Simulation summary

Within harmonic transition-state theory on r2SCAN+rVV10//rev-vdW-DF2, the reaction AlH(N(CH3)3)* → AlH* + N(CH3)3* on Al-terminated γ-TiAl(110) (remark: the same calculation in rev-vdW-DF2 missed its lab check on barriers; the slab's lower magnetic state isn't used) is found to have a log10 of the forward rate constant in s⁻¹ (200 °C) of 8.4, a log10 of the forward rate constant in s⁻¹ (300 °C) of 9.3, a log10 of the forward rate constant in s⁻¹ (400 °C) of 10.0 and a log10 of the backward rate constant in s⁻¹ (300 °C, per site at unit coverages) of 6.9.
a C vacancy near the interface of SiO2 on 4H-SiC(1-100) (in 4H-SiC, d = 5.6 Å from interface 1, site CN = 4 (Si)) was studied in HISS (remark: one site in one model; a metastable level in HSE06; not converged with the cell's size; an unsure charge correction; the same calculation in HSE06 missed its lab check), where its transition level above valence band of 4H-SiC (0/-2) equals 2.79 eV, its transition level above valence band of 4H-SiC (-1/-2) equals 2.54 eV and its transition level above valence band of 4H-SiC (-2/-3) equals 2.82 eV.
oxygen vacancy near the a-HfO2/a-InGa3Zn2O8 interface (0.7 Å into the amorphous InGa3Zn2O8 from interface 2, total charge +1, reaction: H in the O vacancy → the vacancy + H on a nearby anion) was studied in HISS (remark: one path at one site in one model; may include a change elsewhere in the stack; the products have a lower arrangement; not checked against measurements), where its reverse barrier equals 0.28 eV and its reaction energy (final less initial state) equals 1.03 eV.
Within r²SCAN, wz-AlN containing Mg and Zr at overall cation-site fractions of 12.5% and 12.5%, with the dopants arranged in unbroken columns along [0001] (variable-cell relaxation to zero stress, Al36Mg6Zr6N48 supercell) (remark: not checked against measurements) is found to have a lattice constant a of 3.214 Å and a lattice constant c of 5.013 Å.
The reaction BuPO3H2 → PC4H10O3* + H* (BuPO3H2 = butylphosphonic acid) on amorphous Ta2O5 with 4.7 OH per nm² (1.27 nm² cell) was studied in ωB97M-V//r2SCAN+rVV10 (remark: not checked against measurements; one patch of a glass that a learned potential made; the slab has a lower form), where its reaction energy (from the separated reactants to the adsorbed products, with the surface annealed) equals -2.58 eV.
Within B2GP-PLYP-D3(BJ)//ωB97X-D3(BJ), the gas-phase dissociative electron attachment e⁻ + BMe2(SiCl3) → BMe2 + SiCl3⁻ (remark: not checked against measurements) is found to have a thermochemical threshold energy at 0 K of 0.94 eV.
Within HSE06 (relaxed in HSE06), interstitial H in amorphous InGaZnO4 of low density (4.75 g/cm³) (mean over sites) (remark: a learned potential made the glass; probably too shallow; only 16 of 32 sites gave a value; leaves out levels buried in the valence band, so may be too shallow) is found to have a filled Kohn-Sham level of H relative to the conduction band minimum (charge -1) of -2.16 eV.
Within r2SCAN+rVV10, a surface W atom (bonded to 10 W, and to Mo of the adsorbate; 0.1 Å below the adsorbate-free surface's top heavy atom) beside intact adsorbed MoO2Cl2 on adsorbate-free W(110) (coverage 0.88 × 10¹⁴ cm⁻²) (remark: partly dissociated, with a bond stretched by over 18%; at best metastable, as a reacted form is lower) is found to have a shortest bond length W-W of 2.64 Å, a longest bond length W-W of 3.19 Å and a bond length W-Mo (to the adsorbate) of 2.36 Å.
a single Ru adatom on two layers of pseudomorphic Ir on Ru(0001) was studied in transition-state theory on RPBE with r2SCAN+rVV10's prefactor (remark: not checked against measurements; functionals disagree on its spin; the added element's arrangement is assumed), where its rate per path of hopping in the easiest direction (25 °C) equals 2.2e+06 s⁻¹, its rate per path of hopping in the easiest direction (100 °C) equals 3.7e+07 s⁻¹, its rate per path of hopping in the easiest direction (250 °C) equals 9.2e+08 s⁻¹ and its rate per path of hopping in the easiest direction (400 °C) equals 5.4e+09 s⁻¹.
Within PBE0-D3(BJ), the gas-phase reaction Si(CH3)3(N(CH3)2) → Si(CH2)(CH3)(N(CH3)2) + CH4 is found to have a magnitude of the transition state's imaginary frequency of 1308 cm-1, a C-H distance in the transition state (breaking bond) of 1.672 Å, a Si-C distance in the transition state (breaking bond) of 2.234 Å and a C-H distance in the transition state (forming bond) of 1.334 Å.
Within RPBE//rev-vdW-DF2, the surface reaction NH3_ads → NH2_ads + H_ads on Mo(110) with 2.9 × 10¹⁴ cm⁻² of preadsorbed (CH3)3CN (surface cell area 1.75 nm²) (remark: any barrier to entering the layer is left out) is found to have an energy of the transition state relative to the gas-phase reactant of 0.64 eV.
An O atom (bonded to 4 Zn; 3.38 Å from the defect) at an O vacancy (charge 0; the missing O was bonded to 1 Ga and 2 Zn; nearest metals Ga at 1.5 Å, Zn at 1.7 Å, Zn at 1.7 Å, Zn at 3.4 Å and Zn at 3.4 Å) in a-In–Ga–Zn–O with cation ratio In:Ga:Zn = 1:1:4 was studied in r²SCAN (remark: not checked against measurements; a learned potential made the glass; with the core hole its sign may differ), where its initial-state O 1s binding-energy shift (relative to its element's mean in the defect-free film) equals -0.06 eV and its initial-state O 1s binding-energy shift (relative to the same atom without the defect) equals -0.07 eV.